DFT results

At the r2SCAN with HSE06 band edges level, a PtGa2 contact on GaP(110) (remark: this method failed a lab check: a barrier's change between two contacts on one III–V crystal; this method failed a lab check: a barrier's change between two nitrides or other such compounds on Si or Ge) shows an n-type barrier height of 1.39 eV and a p-type barrier height of 0.84 eV. According to DFT-r2SCAN, Pd in place of Ti at the interface of TiSi(010) on Si(110) (1.59×10¹⁴ per cm²) (remark: another sort of site lies lower; a nearly equal site gives another shift; an idealized interface; this method failed its lab check) has an n-type Schottky barrier Φ_Bn of 0.28 eV and a Φ_Bp of 0.50 eV.